First-principles data

- Ag3 P1 Se4 in Pmn2_1, orthorhombic: HSE06 with spin-orbit coupling where it matters, at 300 K density-of-states mass of the holes in HSE06 2.30 mₑ, density-of-states mass of the electrons in HSE06 0.20 mₑ
- Ag1 In1 Se3 Zn1 in Cm, monoclinic: HSE06 with spin-orbit coupling where it matters, at 300 K density-of-states mass of the holes in HSE06 1.60 mₑ
- Cu6SnWS8 in F-43m: HSE06 with spin-orbit coupling where it matters, at 300 K density-of-states mass of the holes in HSE06 2.33 mₑ
- cobalt phosphoselenide (CoPSe) in Pbca, orthorhombic: HSE06 with spin-orbit coupling where it matters, at 300 K density-of-states mass of the holes in HSE06 1.14 mₑ, density-of-states mass of the electrons in HSE06 1.34 mₑ